{"formula": "In2Zn2Ba", "sg": "P4/nmm", "xc": "DFT (r2SCAN)", "reflectivity for light of wavelength 450 nm [%]": 57, "reflectivity for light of wavelength 550 nm [%]": 53, "reflectivity for light of wavelength 633 nm [%]": 56, "reflectivity for light of wavelength 650 nm [%]": 55}
{"formula": "Al3Ni4Ta", "sg": "R-3m", "xc": "DFT (r2SCAN)", "mean Bader effective charge Q_B of Ta [e]": 1.16, "mean Bader effective charge Q_B of Ni [e]": -1.60, "mean Bader effective charge Q_B of Al [e]": 1.75}
{"formula": "In7Sr2Si", "sg": "P-4m2", "xc": "DFT (r2SCAN)", "unscreened Drude plasma energy [eV]": 4.25, "minimum Drude plasma frequency over polarization directions [eV]": 1.47, "energy of the lowest-lying plasmon [eV]": 11.10, "−ε′/ε″ (633 nm)": 0.01, "solar energy absorption of an opaque layer [%]": 36, "fraction of daylight transmitted by a 10-nm-thick film [%]": 17}
{"formula": "Cr2PbCaO8", "sg": "P-3m1", "xc": "DFT (r2SCAN)", "O 2p orbital occupancy per atom": 4.7, "barycentre of the filled part of the O 2p band referenced to the valence band edge E_v [eV]": -2.14}
{"formula": "CoNi2AgF8", "sg": "Cmmm", "xc": "r²SCAN+U", "Ag 4d orbital occupancy per atom": 9.4, "barycentre of the filled part of the Ag 4d band referenced to the valence band edge E_v [eV]": -2.50, "Ni 3d orbital occupancy per atom": 8.1, "barycentre of the filled part of the Ni 3d band referenced to the valence band edge E_v [eV]": -2.90, "Co 3d orbital occupancy per atom": 7.0, "barycentre of the filled part of the Co 3d band referenced to the valence band edge E_v [eV]": -2.77}
{"formula": "SnZnRb2", "sg": "Cmcm", "xc": "DFT (r2SCAN)", "average Bader volume of Rb [Å^3]": 34.0, "average Bader volume of Zn [Å^3]": 34.0, "average Bader volume of Sn [Å^3]": 56.2}
{"formula": "Hg2MgTe3", "sg": "Cc", "xc": "r²SCAN+rVV10", "electron effective mass [m_0]": 0.08}
{"formula": "Bi2Se4Cl7", "sg": "P-1", "xc": "r²SCAN+rVV10", "valence-band density-of-states effective mass [m_0]": 5.0, "effective density of states in the valence band at 300 K [per cm³]": 2.8e+20, "E(VB) − E(VB−1) [eV]": 0.00}
{"formula": "C12H18N4O6U", "sg": "P-1", "xc": "r²SCAN+rVV10 shifted to the HSE06 gap", "absorption threshold for vertical transitions at α = 1 μm⁻¹ [eV]": 3.53, "computed excess of the optical onset over the energy gap [eV]": 0.13, "absorption threshold for vertical transitions at α = 10 μm⁻¹ [eV]": 4.91, "direct-transition absorption coefficient α(589 nm) [per μm]": 0.00, "photovoltaic efficiency limit of a 0.5 μm film from direct optical transitions [%]": 0.8}
{"formula": "CaLaO2I", "sg": "P21/m", "xc": "r²SCAN+rVV10", "E(VB) − E(VB−1) [eV]": 0.00}
{"formula": "CuP2TeO8", "sg": "P21/m", "xc": "r²SCAN+U", "Te 5p orbital occupancy per atom": 1.8, "barycentre of the filled part of the Te 5p band referenced to the valence band edge E_v [eV]": -5.49, "O 2p orbital occupancy per atom": 5.0, "barycentre of the filled part of the O 2p band referenced to the valence band edge E_v [eV]": -3.11}
{"formula": "UK2Sb2Se6", "sg": "C2/m", "xc": "r²SCAN+rVV10", "effective electron mass at 4° to the a direction [m_0]": 15, "b-axis electron effective mass [m_0]": 18}